First-principles data

calcium sulfide in R-3m, no. 166, neutral Ca vacancy (V_Ca), +1.2% biaxial (111) strain, 32-atom supercell, Ca-rich conditions | GGA-PBEsol (remark: doubtful: it includes the strain energy of another functional's geometry) | ΔEf: 7.7 eV
15R-ZnS in R3m, Bi substituting for S (site 4 of 5), 1 in 20 | MACE-MPA-0 (machine-learned potential) | energy of substitution: 3.2 eV